Calculated properties

DFT-PBEsol predicts that the Sr-Cu-Ga compound SrCu2Ga (space group R-3m) has a density of electronic states g(E) within roughly 0.4 eV on either side of the Fermi level of 0.450 states/eV per atom.

DFT-PBEsol predicts that a Vac_Se^{0} center (site 3 of 4) in ordered Ta0.25Nb0.75Se2 (space group P2/m) (supercell of 24 atoms) has a density of electronic states g(E) within roughly 0.4 eV on either side of the Fermi level of 0.692 states/eV per atom.

DFT-PBEsol gives the (010) surface of monoclinic NbTe2 (space group C2/m) (5.5 Å film) a density of electronic states g(E) within roughly 0.4 eV on either side of the Fermi level of 0.600 states/eV per atom.

DFT (LDA) predicts that Fe substituting for Ni in beta1-NiZn (space group P4/mmm) (25% Fe) has a density of electronic states g(E) within roughly 0.4 eV on either side of the Fermi level of 0.761 states/eV per atom, a spin polarization around the Fermi energy of -50.12 %, a net μ_spin per cell of 1.898 Bohr magnetons and a largest on-site spin moment of 1.765 Bohr magnetons.